DFT results

Crystal, Space group, Method, Result
ZrCuP, "I4/mmm, No. 139", r2SCAN meta-GGA, mean Bader charge on zirconium atoms 1.54 e; mean Bader charge on copper atoms -0.01 e; mean Bader charge on phosphorus atoms -1.54 e
MgZrWO6, P42nm, r2SCAN meta-GGA, mean Bader charge on magnesium atoms 1.77 e; mean Bader charge on zirconium atoms 2.71 e; mean Bader charge on tungsten atoms 3.20 e; mean Bader charge on oxygen atoms -1.28 e
GaUCl5, C2/c, r2SCAN+U, mean Bader charge on gallium atoms 0.81 e; mean Bader charge on uranium atoms 2.43 e; mean Bader charge on chlorine atoms -0.65 e
LaUPu2O8, "Pmmm, No. 47", r2SCAN+U, mean Bader charge on lanthanum atoms 2.16 e; mean Bader charge on uranium atoms 2.87 e; mean Bader charge on plutonium atoms 2.51 e; mean Bader charge on oxygen atoms -1.26 e
KPaCl6, "C2/m, No. 12", r2SCAN+rVV10, mean Bader charge on potassium atoms 0.90 e; mean Bader charge on protactinium atoms 2.67 e; mean Bader charge on chlorine atoms -0.59 e
CsYW2O8, "P-3m1, No. 164", r2SCAN meta-GGA, mean Bader charge on cesium atoms 0.91 e; mean Bader charge on yttrium atoms 2.35 e; mean Bader charge on tungsten atoms 2.95 e; mean Bader charge on oxygen atoms -1.15 e
In3AsS2, "Immm, No. 71", r2SCAN meta-GGA, mean Bader charge on indium atoms 0.98 e; mean Bader charge on arsenic atoms -0.82 e; mean Bader charge on sulfur atoms -1.06 e
BaRuZn3, "Pm-3m, No. 221", r2SCAN meta-GGA, mean Bader charge on barium atoms 1.30 e; mean Bader charge on ruthenium atoms -0.93 e; mean Bader charge on zinc atoms -0.13 e
Mg2IrAg, "P4/mmm, No. 123", r2SCAN meta-GGA, mean Bader charge on magnesium atoms 1.60 e; mean Bader charge on iridium atoms -2.17 e; mean Bader charge on silver atoms -1.03 e
Ag2Sn2Te3, "P21/c, No. 14", r2SCAN+rVV10, mean Bader charge on silver atoms 0.13 e; mean Bader charge on tin atoms 0.66 e; mean Bader charge on tellurium atoms -0.52 e
K2NiF5, "P4/mmm, No. 123", r2SCAN+U, mean Bader charge on potassium atoms 0.91 e; mean Bader charge on nickel atoms 1.71 e; mean Bader charge on fluorine atoms -0.71 e
YTiIr2Al, I-4m2, r2SCAN meta-GGA, mean Bader charge on yttrium atoms 1.81 e; mean Bader charge on titanium atoms 1.42 e; mean Bader charge on iridium atoms -2.56 e; mean Bader charge on aluminum atoms 1.89 e
Ti2NiPdCu2Ga2, "P-4m2, No. 115", r2SCAN meta-GGA, mean Bader charge on titanium atoms 1.41 e; mean Bader charge on nickel atoms -0.82 e; mean Bader charge on palladium atoms -1.10 e; mean Bader charge on copper atoms -0.43 e; mean Bader charge on gallium atoms -0.01 e
La2Pd4PtGe3, "P-4m2, No. 115", r2SCAN meta-GGA, mean Bader charge on lanthanum atoms 1.65 e; mean Bader charge on palladium atoms -0.62 e; mean Bader charge on platinum atoms -0.79 e; mean Bader charge on germanium atoms 0.00 e
SrCaZn2In2, "P-3m1, No. 164", r2SCAN meta-GGA, mean Bader charge on strontium atoms 1.37 e; mean Bader charge on calcium atoms 1.32 e; mean Bader charge on zinc atoms -0.57 e; mean Bader charge on indium atoms -0.78 e
Sr2RuGaN, P4/mmm, r2SCAN meta-GGA, mean Bader charge on strontium atoms 1.33 e; mean Bader charge on ruthenium atoms -0.28 e; mean Bader charge on gallium atoms -0.98 e; mean Bader charge on nitrogen atoms -1.39 e
A15 Fe, "Pm-3n, No. 223", r2SCAN meta-GGA, mean Bader charge on iron atoms 0.00 e
NiCo2MnTe6, "R3, No. 146", r2SCAN meta-GGA, mean Bader charge on nickel atoms 0.17 e; mean Bader charge on cobalt atoms 0.26 e; mean Bader charge on manganese atoms 0.84 e; mean Bader charge on tellurium atoms -0.26 e
Cs3RbPu2Br9, "C2/m, No. 12", r2SCAN+U, mean Bader charge on cesium atoms 0.89 e; mean Bader charge on rubidium atoms 0.86 e; mean Bader charge on plutonium atoms 1.73 e; mean Bader charge on bromine atoms -0.78 e
LaGe, "Cmcm, No. 63", r2SCAN meta-GGA, mean Bader charge on lanthanum atoms 1.24 e; mean Bader charge on germanium atoms -1.24 e
ScMgAu2Zn2, P-3m1, r2SCAN meta-GGA, mean Bader charge on scandium atoms 1.62 e; mean Bader charge on magnesium atoms 1.59 e; mean Bader charge on gold atoms -1.61 e; mean Bader charge on zinc atoms 0.00 e
La3PuO8, "Cmcm, No. 63", r2SCAN+U, mean Bader charge on lanthanum atoms 2.19 e; mean Bader charge on plutonium atoms 2.73 e; mean Bader charge on oxygen atoms -1.16 e
K2CdPH, "P21/m, No. 11", r2SCAN meta-GGA, mean Bader charge on potassium atoms 0.77 e; mean Bader charge on cadmium atoms 0.47 e; mean Bader charge on phosphorus atoms -1.40 e; mean Bader charge on hydrogen atoms -0.61 e
HgFeF6, P-1, r2SCAN+U, mean Bader charge on mercury atoms 1.42 e; mean Bader charge on iron atoms 2.24 e; mean Bader charge on fluorine atoms -0.61 e
Pt2RhAl, Fmmm, r2SCAN meta-GGA, mean Bader charge on platinum atoms -0.87 e; mean Bader charge on rhodium atoms -0.46 e; mean Bader charge on aluminum atoms 2.20 e
BaVSe3, "Cmc21, No. 36", r2SCAN+rVV10, mean Bader charge on barium atoms 1.51 e; mean Bader charge on vanadium atoms 1.40 e; mean Bader charge on selenium atoms -0.97 e
LaCo2Al9, "P6/mmm, No. 191", r2SCAN meta-GGA, mean Bader charge on lanthanum atoms 1.39 e; mean Bader charge on cobalt atoms -5.29 e; mean Bader charge on aluminum atoms 1.02 e
Hf2Fe3Ir, "P63/mmc, No. 194", r2SCAN meta-GGA, mean Bader charge on hafnium atoms 1.47 e; mean Bader charge on iron atoms -0.34 e; mean Bader charge on iridium atoms -1.92 e
Na2CaEuF8, "I-4m2, No. 119", r2SCAN meta-GGA, mean Bader charge on sodium atoms 0.91 e; mean Bader charge on calcium atoms 1.70 e; mean Bader charge on europium atoms 2.46 e; mean Bader charge on fluorine atoms -0.75 e
perovskite CaPdH3, -, r2SCAN meta-GGA, mean Bader charge on calcium atoms 1.47 e; mean Bader charge on palladium atoms -0.38 e; mean Bader charge on hydrogen atoms -0.36 e
Sr3PdGa2, "Pnma, No. 62", r2SCAN meta-GGA, mean Bader charge on strontium atoms 1.27 e; mean Bader charge on palladium atoms -1.34 e; mean Bader charge on gallium atoms -1.24 e
Ti3PdN, "Pm-3m, No. 221", r2SCAN meta-GGA, mean Bader charge on titanium atoms 1.44 e; mean Bader charge on palladium atoms -2.27 e; mean Bader charge on nitrogen atoms -2.04 e